r²SCAN+SOC gives a (010) slab of dicopper tin trisulfide (Fdd2) (17.1-Å-thick slab) (remark: doubtful: it includes the strain energy of another functional's geometry) a surface energy σ of 0.50 J/m2.
DFT-HSE06 predicts that Sr2RuCuO6 (R3) (remark: doubtful) has a net magnetization of 0.10 μB/atom.
DFT-PBEsol predicts that neutral antimony on the bismuth site in Ca4Bi2Sb (I-42d) (28-atom host supercell) has an electronic density of states near the Fermi level (within about 0.4 eV) of 0.587 states/eV per atom.
DFT-HSE06 predicts that lithium at the magnesium position (next to 2 Ir, 5 La, 4 Mg and 1 Rh) in Mg4La2IrRh (Amm2) (1 in every 12 substituted) has an energy of substitution of 0.46 eV.
DFT-HSE06 predicts that gallium at the zinc position in Y2ZnO4 (C2/m) (1 in every 4 substituted) has a lattice parameter a of 13.24 Å, a b of 3.609 Å, a length of lattice vector c of 9.592 Å, a mean distance between the dopant and its 2 nearest neighbours of 1.812 Å and a relative variation of the volume per atom of 0.649 %.
DFT-PBEsol gives the (100) surface of Cd4ZnTe5 (I-4) (10.1 Å film) a surface energy σ of 0.51 J/m2.
r²SCAN+D3(BJ) predicts that copper dioxide (R-3m) has a lattice parameter a of 2.903 Å, a length of lattice vector c of 11.93 Å, a mass per unit volume of 5.468 g/cm3, a mean NN distance of 1.919 Å and an average spacing between neighboring layers of 3.976 Å.
MS0 predicts that Co4Ni (C2/m) has an electronic density of states near the Fermi level (within about 0.2 eV) of 0.657 states/eV per atom, a spin polarization near EF of -55.16 % and a highest spin moment of any atom of 1.745 μ_B.
optPBE-vdW gives a (010) slab of Ti2N2S (Cmc21) (11.8-Å-thick slab) an ionization potential of 6.09 eV.
DFT-HSE06 predicts that Cu3SbTe4 (Pmn21) (remark: doubtful: it includes the strain energy of another functional's geometry) has a formation energy of -0.14 eV atom⁻¹.
WC predicts that CoRh3As4P4 (P1) (remark: doubtful) has an electron band mass of 1.05 mₑ.
DFT-HSE06 gives a (010) slab of dithallium triselenide (C2/c) (9.4-Å-thick slab) an electron affinity (EA) of 3.78 eV.